DFT results

Calculations on a 2 QL α-In₂Se₃ film (AcBbA BcCaB from bottom to top, four-coordinate sides face to face) (εxx = εyy = +4%, atomic planes listed from the bottom, A/B/C for anions and a/b/c for cations) with optB86b-vdW (remark: not checked against measurements; sensitive to the choice of valence shells) yield a perpendicular distance between facing atomic planes of neighbouring layers of 2.930 angstrom.
Calculations on a parallel bilayer of BN in Ab Bc stacking (sites lettered from the bottom, anions in capitals) with r²SCAN+rVV10 yield a perpendicular distance between facing atomic planes of neighbouring layers of 3.292 angstrom, a Δφ (electrostatic potential in vacuum, above minus below) of 115.1 mV, an interlayer shear mode frequency in the rigid-layer approximation of 36.3 cm⁻¹ and an interlayer breathing mode frequency in the rigid-layer approximation of 87.6 cm⁻¹.
With LDA, we obtain for a parallel bilayer of SnSe2 in AbC AbC stacking (sites lettered from the bottom, anions in capitals) (remark: not checked against measurements) a perpendicular distance between facing atomic planes of neighbouring layers of 2.708 angstrom, an interlayer shear mode frequency in the rigid-layer approximation of 22.1 cm⁻¹ and an interlayer breathing mode frequency in the rigid-layer approximation of 29.2 cm⁻¹.
With r²SCAN+rVV10, we obtain for a bilayer of α-In2Se3-type In2S3 (fourfold side down) in AbBcA CaAbC stacking (registry given bottom first, anions in caps) (remark: rough, as the gap is nearly or fully closed; a layer's own planes slip at some shifts, so it may keep its form only by symmetry) a perpendicular distance between facing atomic planes of neighbouring layers of 3.030 angstrom, an interlayer shear mode frequency in the rigid-layer approximation of 14.8 cm⁻¹ and an interlayer breathing mode frequency in the rigid-layer approximation of 26.6 cm⁻¹.
With optB86b-vdW, we obtain for a two-layer H-MoTe₂ slab with parallel orientation and AbA-BcB stacking order (P = 8 GPa along the layer normal, ABC notation starting at the bottom, uppercase for anion sites) (remark: not checked against measurements; sensitive to the choice of valence shells) a perpendicular distance between facing atomic planes of neighbouring layers of 2.856 angstrom.
With rev-vdW-DF2, we obtain for a bilayer of H-WSTe (S-W-Te from the bottom) on MoSe2 in AbA BcB stacking (atomic planes listed from the bottom, A/B/C for anions, layers strained to share one in-plane unit cell) (remark: not checked against measurements; sensitive to the choice of valence shells) a perpendicular distance between facing atomic planes of neighbouring layers of 3.022 angstrom.
Calculations on a bilayer of GaSe-type In2SSe (Se-In-In-S from the bottom) on InSe in AbbA BaaB stacking (atomic planes listed from the bottom, A/B/C for anions, layers strained to share one in-plane unit cell) with LDA (remark: not checked against measurements) yield a perpendicular distance between facing atomic planes of neighbouring layers of 2.958 angstrom, a Δφ (electrostatic potential in vacuum, above minus below) of -200.0 mV, an interlayer shear mode frequency in the rigid-layer approximation of 12.7 cm⁻¹ and an interlayer breathing mode frequency in the rigid-layer approximation of 26.1 cm⁻¹.
Calculations on a parallel bilayer of WSe2 in AbA BcB stacking (under a vertical pressure of 2 GPa, sites lettered from the bottom, anions in capitals) with LDA (remark: not checked against measurements) yield a perpendicular distance between facing atomic planes of neighbouring layers of 2.880 angstrom, a Δφ (electrostatic potential in vacuum, above minus below) of -95.6 mV, an interlayer shear mode frequency in the rigid-layer approximation of 21.7 cm⁻¹, an interlayer breathing mode frequency in the rigid-layer approximation of 35.6 cm⁻¹, a K-point splitting of the top two valence bands of 116 meV and a mean on-site electrostatic potential of the top layer with respect to that of the bottom layer of -91.4 mV.
With optB86b-vdW, we obtain for a 180°-twisted PtS₂ bilayer with AbC AcB stacking (P = 2 GPa along the layer normal, ABC notation starting at the bottom, uppercase for anion sites) (remark: not checked against measurements; sensitive to the choice of valence shells) a perpendicular distance between facing atomic planes of neighbouring layers of 2.587 angstrom.
Calculations on an antiparallel bilayer of boron phosphide on MoS2 in AbA Ba stacking (atomic planes listed from the bottom, A/B/C for anions, layers strained to share one in-plane unit cell) with optB86b-vdW (remark: not checked against measurements; sensitive to the choice of valence shells) yield a perpendicular distance between facing atomic planes of neighbouring layers of 3.440 angstrom.
Calculations on a bilayer of WSSe (S-W-Se from the bottom) on MoSSe (Se-Mo-S from the bottom) in AbA BaB stacking (atomic planes listed from the bottom, A/B/C for anions, layers strained to share one in-plane unit cell) with r²SCAN+rVV10 (remark: not checked against measurements) yield a perpendicular distance between facing atomic planes of neighbouring layers of 3.116 angstrom, a Δφ (electrostatic potential in vacuum, above minus below) of 9.3 mV, an interlayer shear mode frequency in the rigid-layer approximation of 16.7 cm⁻¹, an interlayer breathing mode frequency in the rigid-layer approximation of 31.0 cm⁻¹ and a sheet density of electrons donated by the lower layer to the upper layer of -1.01 ×10¹² cm⁻².
Calculations on an R-type MoS₂ homobilayer with AbA BcB stacking (P = 4 GPa along the layer normal, ABC notation starting at the bottom, uppercase for anion sites) with optB86b-vdW (remark: not checked against measurements; sensitive to the choice of valence shells) yield a perpendicular distance between facing atomic planes of neighbouring layers of 2.708 angstrom.
With LDA, we obtain for a bilayer of PtSSe (S-Pt-Se from the bottom) on H-MoTe2 in AbA BaC stacking (atomic planes listed from the bottom, A/B/C for anions, layers strained to share one in-plane unit cell) (remark: not checked against measurements) a perpendicular distance between facing atomic planes of neighbouring layers of 3.005 angstrom, a Δφ (electrostatic potential in vacuum, above minus below) of 297.3 mV, an interlayer shear mode frequency in the rigid-layer approximation of 17.4 cm⁻¹ and an interlayer breathing mode frequency in the rigid-layer approximation of 30.2 cm⁻¹.
With rev-vdW-DF2, we obtain for an R-type WS₂ homobilayer with AbA BcB stacking (εxx = εyy = +2%, atomic planes listed from the bottom, A/B/C for anions and a/b/c for cations) (remark: not checked against measurements; sensitive to the choice of valence shells) a perpendicular distance between facing atomic planes of neighbouring layers of 3.027 angstrom.
With rev-vdW-DF2, we obtain for double-layer WSSe with AbA BcB stacking order and Se-terminated outer surfaces (planes Se, W, S, S, W, Se) (registry given bottom first, anions in caps) (remark: not checked against measurements; sensitive to the choice of valence shells) a perpendicular distance between facing atomic planes of neighbouring layers of 3.009 angstrom.
Calculations on a parallel bilayer of SnS2 on GaSe in AbbA BcA stacking (sites lettered from the bottom, anions in capitals, strained to a common lattice) with optB86b-vdW (remark: not checked against measurements; sensitive to the choice of valence shells) yield a perpendicular distance between facing atomic planes of neighbouring layers of 3.064 angstrom.
With r²SCAN+rVV10, we obtain for an antiparallel bilayer of PtS2 on H-MoTe2 in AbA BaC stacking (sites lettered from the bottom, anions in capitals, strained to a common lattice) (remark: not checked against measurements) a perpendicular distance between facing atomic planes of neighbouring layers of 3.262 angstrom, a Δφ (electrostatic potential in vacuum, above minus below) of -262.9 mV, an interlayer shear mode frequency in the rigid-layer approximation of 16.1 cm⁻¹, an interlayer breathing mode frequency in the rigid-layer approximation of 27.8 cm⁻¹ and a sheet density of electrons donated by the lower layer to the upper layer of 8.12 ×10¹² cm⁻².
Calculations on the AbA BaB configuration of single-layer WSSe atop single-layer WSe₂ with the S face of the S-W-Se sandwich in contact (atomic planes listed from the bottom, A/B/C for anions, layers strained to share one in-plane unit cell) with LDA (remark: not checked against measurements) yield a perpendicular distance between facing atomic planes of neighbouring layers of 2.997 angstrom, a Δφ (electrostatic potential in vacuum, above minus below) of 598.8 mV, an interlayer shear mode frequency in the rigid-layer approximation of 17.7 cm⁻¹ and an interlayer breathing mode frequency in the rigid-layer approximation of 28.9 cm⁻¹.
Calculations on a 180°-twisted ZrSe₂ bilayer with AbC AcB stacking (εxx = εyy = +4%, atomic planes listed from the bottom, A/B/C for anions and a/b/c for cations) with optB86b-vdW (remark: not checked against measurements; sensitive to the choice of valence shells) yield a perpendicular distance between facing atomic planes of neighbouring layers of 3.075 angstrom.
With optB86b-vdW, we obtain for a bilayer of α-In2Se3-type Ga2S3 (fourfold side down) on α-In2Se3-type Ga2S3 (fourfold side up) in AcBbA BaAcB stacking (registry given bottom first, anions in caps) (remark: not checked against measurements; sensitive to the choice of valence shells) a perpendicular distance between facing atomic planes of neighbouring layers of 3.176 angstrom.
Calculations on an antiparallel bilayer of HfS2 in AbC AcB stacking (under a vertical pressure of 8 GPa, sites lettered from the bottom, anions in capitals) with optB86b-vdW (remark: not checked against measurements; sensitive to the choice of valence shells) yield a perpendicular distance between facing atomic planes of neighbouring layers of 2.491 angstrom.
Calculations on parallel bilayer InSe with AbbA BccB stacking (P = 2 GPa along the layer normal, ABC notation starting at the bottom, uppercase for anion sites) with r²SCAN+rVV10 (remark: not checked against measurements) yield a perpendicular distance between facing atomic planes of neighbouring layers of 2.825 angstrom, a Δφ (electrostatic potential in vacuum, above minus below) of -5.3 mV, an interlayer shear mode frequency in the rigid-layer approximation of 18.6 cm⁻¹, an interlayer breathing mode frequency in the rigid-layer approximation of 33.5 cm⁻¹, a mean on-site electrostatic potential of the top layer with respect to that of the bottom layer of -5.7 mV and a sheet density of electrons donated by the lower layer to the upper layer of 0.66 ×10¹² cm⁻².
With r²SCAN+rVV10, we obtain for WSSe on MoSe₂ (bilayer, AbA BcB, S-W-Se bottom to top) (atomic planes listed from the bottom, A/B/C for anions, layers strained to share one in-plane unit cell) (remark: not checked against measurements) a perpendicular distance between facing atomic planes of neighbouring layers of 3.167 angstrom, a Δφ (electrostatic potential in vacuum, above minus below) of 609.5 mV, an interlayer shear mode frequency in the rigid-layer approximation of 16.6 cm⁻¹, an interlayer breathing mode frequency in the rigid-layer approximation of 27.7 cm⁻¹ and a sheet density of electrons donated by the lower layer to the upper layer of 3.16 ×10¹² cm⁻².
Calculations on a 180°-twisted SnS₂ bilayer with AbC AcB stacking (εxx = εyy = -4%, atomic planes listed from the bottom, A/B/C for anions and a/b/c for cations) with optB86b-vdW (remark: not checked against measurements; sensitive to the choice of valence shells) yield a perpendicular distance between facing atomic planes of neighbouring layers of 3.032 angstrom.